Compound	Space group	Theory	Lowest q = 0 optical phonon frequency ν_opt (minus sign if imaginary) [cm-1]
Ni3CoFe8	P-3m1, #164	EAM (force field)	27.97
BiAg2	R-3m, #166	PET-OMAD-S (machine-learned potential)	50.90
Zn3O2Se	Imm2, #44	MACE-MPA-0 (machine-learned potential)	83.22
InAgB2C2	P-3m1, #164	PET-OMat-S (machine-learned potential)	-97.38